Computed values

compound & case & functional & remark & initial-state oxygen 1s core-electron binding energy minus its mean value in the film without defects [eV] & initial-state oxygen 1s core-electron binding energy minus that of the same atom without the defect [eV] \\
\hline
amorphous indium zinc oxide with an atomic In:Zn ratio of 1:2 & O atom (bonded to 1 In and 3 Zn; 2.90 Å from the defect) at an O vacancy (charge +2; the missing O was bonded to 1 In and 3 Zn; nearest metals Zn at 2.5 Å, In at 2.8 Å, Zn at 2.9 Å, Zn at 3.0 Å and Zn at 3.1 Å) & DFT (r2SCAN) & not checked against measurements; a learned potential made the glass; without the cell's charged background, about 0.2 eV higher per unit of positive charge; with the core hole its sign may differ & 0.55 & 0.13 \\